Computed values

When the reaction [C5H8O2]H* + RuO4 → [C5H8O2]ORuO2(OH)* at a full inhibitor layer of pivalic acid (bound by tBuCOOH + OH* → C5H9O2* + H2O; 2.8 per nm²), less one molecule per cell, on amorphous SiO2 with 4.1 OH per 100 Å² of surface (surface cell area 1.45 nm², p = 10 Pa) is calculated with transition-state theory on HSE06-D3(BJ)//r2SCAN+rVV10 (remark: not checked against measurements; its electronic state is in doubt; one patch of a glass that a learned potential made; the slab has a lower form; with estimated vibrations), the lg(r_net / s⁻¹) per site, competing pathways excluded, T = 150 °C is -8.2, the lg(r_net / s⁻¹) per site, competing pathways excluded, T = 250 °C is -6.5 and the lg(r_net / s⁻¹) per site, competing pathways excluded, T = 350 °C is -5.3.
We ran transition-state theory on rev-vdW-DF2//r2SCAN+rVV10 on the reaction Ru(EtCp)(NC4H4) → Ru(EtCp)* + NC4H4* (Ru(EtCp)(NC4H4) = (ethylcyclopentadienyl)(pyrrolyl)ruthenium) on clean tungsten (110) surface (surface cell area 1.13 nm², p = 10 Pa) (remark: this method missed its lab check on sticking probabilities; a higher saddle may lie on the way; crowded by its periodic images; the adsorbed molecule has a nearly broken bond; the product can fall back, so it assumes a further step that takes 1 s) and found that its lg(r_net / s⁻¹) per site, competing pathways excluded, T = 150 °C is -4.4, its lg(r_net / s⁻¹) per site, competing pathways excluded, T = 250 °C is -3.5, its lg(r_net / s⁻¹) per site, competing pathways excluded, T = 350 °C is -3.0 and its lg(r_net / s⁻¹) per site, competing pathways excluded, T = 450 °C is -2.6.
We ran transition-state theory on rev-vdW-DF2//r2SCAN+rVV10 on the reaction Ru(EtCp)2 → C14H17Ru* + H* (by C-H scission; Ru(EtCp)2 = bis(ethylcyclopentadienyl)ruthenium) at a full inhibitor layer of benzenethiol (bound by PhSH → C6H5* + S* + ½ H2; 1.9 per nm²) on clean ruthenium (0001) surface (surface cell area 1.57 nm², p = 10 Pa) (remark: not checked against measurements; an unconfirmed saddle; the inhibitors move aside, over an unknown barrier; with estimated vibrations) and found that its lg(r_net / s⁻¹) per site, competing pathways excluded, T = 150 °C is -30.1, its lg(r_net / s⁻¹) per site, competing pathways excluded, T = 250 °C is -24.7 and its lg(r_net / s⁻¹) per site, competing pathways excluded, T = 350 °C is -20.9.
We ran transition-state theory on rev-vdW-DF2//r2SCAN+rVV10 on the reaction [C4H7O]* + Ru(EtCp)2 → EtCp* + [C4H7O]Ru(EtCp)* (Ru(EtCp)2 = bis(ethylcyclopentadienyl)ruthenium) at a full inhibitor layer of butanal (bound by butanal → C4H7O* + ½ H2; 5.6 per nm²) on bare (100) face of TiN (surface cell area 1.78 nm², p = 10 Pa) (remark: not checked against measurements; a structure isn't fully relaxed; from a constrained structure, not a true saddle; the final products' energy is unknown; with estimated vibrations) and found that its lg(r_net / s⁻¹) per site, competing pathways excluded, T = 150 °C is -86.0, its lg(r_net / s⁻¹) per site, competing pathways excluded, T = 250 °C is -69.7 and its lg(r_net / s⁻¹) per site, competing pathways excluded, T = 350 °C is -58.6.
We ran transition-state theory on rev-vdW-DF2//r2SCAN+rVV10 on the reaction O-H* + hexyne → O-(hexyne·H)* (hexyne = 3-hexyne) on hydroxylated monoclinic ZrO2(-111), with 4.5 bridging OH per nm² (1.33 nm² cell, gas at 10 Pa) (remark: this method missed its lab check on sticking probabilities; a lower path may exist; the product can fall back, so it assumes a further step that takes 1 s) and found that its lg(r_net / s⁻¹) per site, competing pathways excluded, T = 150 °C is -6.7, its lg(r_net / s⁻¹) per site, competing pathways excluded, T = 250 °C is -5.8, its lg(r_net / s⁻¹) per site, competing pathways excluded, T = 350 °C is -7.0 and its lg(r_net / s⁻¹) per site, competing pathways excluded, T = 450 °C is -8.1.
When the reaction PCl3 → PCl2(HO)* + Cl* (in which its P-Cl bond parts, with what it took from the surface in brackets) on amorphous Al2O3 with 7.2 OH per nm² (1.11 nm² cell, gas at 10 Pa) is calculated with transition-state theory on HSE06-D3(BJ)//r2SCAN+rVV10 (remark: r2SCAN+rVV10 missed its lab check on sticking probabilities; a product has no bond to the surface, and might desorb; includes a surface proton's move; no saddle was found; one patch of a glass that a learned potential made; the product can fall back, so it assumes a further step that takes 1 s; the slab has a lower form), the lg(r_net / s⁻¹) per site, competing pathways excluded, T = 150 °C is 3.3, the lg(r_net / s⁻¹) per site, competing pathways excluded, T = 250 °C is 0.3, the lg(r_net / s⁻¹) per site, competing pathways excluded, T = 350 °C is -1.8 and the lg(r_net / s⁻¹) per site, competing pathways excluded, T = 450 °C is -3.2.
We ran transition-state theory on rev-vdW-DF2//r2SCAN+rVV10 on the reaction C2H5* + H2 → C2H6 + H* at a full inhibitor layer of iodoethane (bound by EtI → C2H5* + I*; 2.7 per nm²) on clean copper (111) surface (surface cell area 1.48 nm², p = 10 Pa) (remark: r2SCAN+rVV10 missed its lab check on layers' densities and losses) and found that its lg(r_net / s⁻¹) per site, competing pathways excluded, T = 150 °C is -4.6, its lg(r_net / s⁻¹) per site, competing pathways excluded, T = 250 °C is -3.1, its lg(r_net / s⁻¹) per site, competing pathways excluded, T = 350 °C is -2.1 and its lg(r_net / s⁻¹) per site, competing pathways excluded, T = 450 °C is -1.3.
We ran transition-state theory on rev-vdW-DF2//r2SCAN+rVV10 on the reaction Ru(tmm)(CO)3 → Ru(tmm)(CO)2* + CO (Ru(tmm)(CO)3 = tricarbonyl(trimethylenemethane)ruthenium) at a full inhibitor layer of trimethoxy(propyl)silane (bound by Si(nPr)(OMe)3 + H* → SiC5H13O2* + CH4O; 2.0 per nm²) on amorphous TiO2 with 4.1 OH per 100 Å² of surface (surface cell area 1.46 nm², p = 10 Pa) (remark: not checked against measurements; one patch of a glass that a learned potential made; with estimated vibrations) and found that its lg(r_net / s⁻¹) per site, competing pathways excluded, T = 150 °C is -17.5, its lg(r_net / s⁻¹) per site, competing pathways excluded, T = 250 °C is -14.4 and its lg(r_net / s⁻¹) per site, competing pathways excluded, T = 350 °C is -12.2.
When the reaction BuCN → C5H8N* + H* (by C-H scission; BuCN = pentanenitrile) on clean molybdenum (110) surface (surface cell area 1.12 nm², p = 10 Pa) is calculated with transition-state theory on r2SCAN+rVV10 (remark: this method missed its lab check on sticking probabilities; assumes that the H is carried off), the lg(r_net / s⁻¹) per site, competing pathways excluded, T = 150 °C is 4.2, the lg(r_net / s⁻¹) per site, competing pathways excluded, T = 250 °C is 4.4, the lg(r_net / s⁻¹) per site, competing pathways excluded, T = 350 °C is 4.4 and the lg(r_net / s⁻¹) per site, competing pathways excluded, T = 450 °C is 4.3.
When the reaction [C4H9O3P]H* + MoO2Cl2 → [C4H9O3P]MoOCl2(OH)* at a full inhibitor layer of butylphosphonic acid (bound by BuPO3H2 + OH* → PC4H10O3* + H2O; 3.3 per nm²), less one molecule per cell, on amorphous HfO2 with 6.7 OH per 100 Å² of surface (surface cell area 1.19 nm², p = 10 Pa) is calculated with transition-state theory on r2SCAN+rVV10 (remark: not checked against measurements; one patch of a glass that a learned potential made; the product can fall back, so it assumes a further step that takes 1 s; with estimated vibrations), the lg(r_net / s⁻¹) per site, competing pathways excluded, T = 250 °C is -5.6, the lg(r_net / s⁻¹) per site, competing pathways excluded, T = 400 °C is -7.4 and the lg(r_net / s⁻¹) per site, competing pathways excluded, T = 550 °C is -8.5.
When the reaction O-H* + CoCp2 → O-Co(C5H5)* + CpH (CoCp2 = bis(cyclopentadienyl)cobalt) on Cu2O(100) with 5.6 bridging OH per nm² (a model of copper's native oxide) (1.43 nm² cell, gas at 10 Pa) is calculated with transition-state theory on rev-vdW-DF2//r2SCAN+rVV10 (remark: this method missed its lab check on sticking probabilities; a spin crossing wasn't calculated; its electronic state is in doubt), the lg(r_net / s⁻¹) per site, competing pathways excluded, T = 150 °C is -9.1, the lg(r_net / s⁻¹) per site, competing pathways excluded, T = 250 °C is -7.6, the lg(r_net / s⁻¹) per site, competing pathways excluded, T = 350 °C is -6.6 and the lg(r_net / s⁻¹) per site, competing pathways excluded, T = 450 °C is -5.8.
When the reaction O-H* + HfCl4 → O-HfCl3* + HCl at a full inhibitor layer of acetic acid (bound by AcOH + OH* → C2H3O2* + H2O; 3.8 per nm²), less one molecule per cell, on OH-terminated disordered RuO2 layer on Ru(0001) at 3.8 OH/nm², modelling native ruthenium oxide (surface cell area 1.57 nm², p = 10 Pa) is calculated with transition-state theory on r2SCAN+rVV10 (remark: not checked against measurements; from a constrained structure, not a true saddle; one patch of a glass that a learned potential made; other bonds change too; the reference layer relaxed to a lower form; the true top may be higher; with estimated vibrations), the lg(r_net / s⁻¹) per site, competing pathways excluded, T = 150 °C is 4.0, the lg(r_net / s⁻¹) per site, competing pathways excluded, T = 250 °C is 4.1 and the lg(r_net / s⁻¹) per site, competing pathways excluded, T = 350 °C is 4.1.
When the reaction O-H* + HfCl4 → O-HfCl3* + HCl on amorphous MoO3 with 4.1 × 10¹⁴ OH/cm² (model of Mo native oxide) (surface cell area 1.46 nm², p = 10 Pa) is calculated with transition-state theory on r2SCAN+rVV10 (remark: this method missed its lab check on sticking probabilities; one patch of a glass that a learned potential made), the lg(r_net / s⁻¹) per site, competing pathways excluded, T = 150 °C is 4.1, the lg(r_net / s⁻¹) per site, competing pathways excluded, T = 250 °C is 4.0, the lg(r_net / s⁻¹) per site, competing pathways excluded, T = 350 °C is 3.9 and the lg(r_net / s⁻¹) per site, competing pathways excluded, T = 450 °C is 3.7.
We ran transition-state theory on r2SCAN+rVV10 on the reaction [C2H3O2]* + Hf(OiPr)4 → OiPr* + [C2H3O2]Hf(OiPr)3 (Hf(OiPr)4 = tetraisopropoxohafnium) at a full inhibitor layer of acetic acid (bound by AcOH + NH2* → C2H3O2* + NH3; 4.3 per nm²) on a-Si3N4 surface bearing 4.3 NH2 groups and 4.3 NH groups per nm² (surface cell area 1.16 nm², p = 10 Pa) (remark: not checked against measurements; crowded by its periodic images; its edge-sharing tetrahedra may be unusually reactive; one patch of a glass that a learned potential made; the slab has a lower form; with estimated vibrations) and found that its lg(r_net / s⁻¹) per site, competing pathways excluded, T = 150 °C is -22.7, its lg(r_net / s⁻¹) per site, competing pathways excluded, T = 250 °C is -19.7 and its lg(r_net / s⁻¹) per site, competing pathways excluded, T = 350 °C is -17.6.
We ran transition-state theory on ωB97M-V//r2SCAN+rVV10 on the reaction Cl* + Ge2H6 → H* + GeH2(GeH3)Cl on Cl/Si0.5Ge0.5(100)-(2×1) (two Cl per dimer, one on each atom) (surface cell area 1.22 nm², p = 10 Pa) (remark: r2SCAN+rVV10 missed its lab check on sticking probabilities; a lower path may exist; a lower, reacted state exists; one random arrangement of the alloy) and found that its lg(r_net / s⁻¹) per site, competing pathways excluded, T = 150 °C is -14.6, its lg(r_net / s⁻¹) per site, competing pathways excluded, T = 250 °C is -11.8, its lg(r_net / s⁻¹) per site, competing pathways excluded, T = 350 °C is -9.8 and its lg(r_net / s⁻¹) per site, competing pathways excluded, T = 450 °C is -8.4.
When the reaction O-H* + HfCl4 → O-HfCl3* + HCl at a full inhibitor layer of bis(dimethylamino)dimethylsilane (bound by SiMe2(NMe2)2 + 2 H* → SiC4H13N* + C2H7N; 2.0 per nm²), less one molecule per cell, on OH-terminated a-WO3 (4.1 OH/nm²) as a model for tungsten native oxide (surface cell area 1.46 nm², p = 10 Pa) is calculated with transition-state theory on r2SCAN+rVV10 (remark: not checked against measurements; an unconfirmed saddle; one patch of a glass that a learned potential made; with estimated vibrations), the lg(r_net / s⁻¹) per site, competing pathways excluded, T = 150 °C is 4.1, the lg(r_net / s⁻¹) per site, competing pathways excluded, T = 250 °C is 4.1 and the lg(r_net / s⁻¹) per site, competing pathways excluded, T = 350 °C is 4.1.
When the reaction aniline → C6H6N* + H* (by C-H scission) on Co(0001), with a full layer of H in fcc hollows (0.84 nm² cell, gas at 10 Pa) is calculated with transition-state theory on optB88-vdW//r2SCAN+rVV10 (remark: r2SCAN+rVV10 missed its lab check on sticking probabilities; assumes that the H is carried off; with estimated vibrations), the lg(r_net / s⁻¹) per site, competing pathways excluded, T = 150 °C is -20.8, the lg(r_net / s⁻¹) per site, competing pathways excluded, T = 250 °C is -17.0, the lg(r_net / s⁻¹) per site, competing pathways excluded, T = 350 °C is -14.4 and the lg(r_net / s⁻¹) per site, competing pathways excluded, T = 450 °C is -12.5.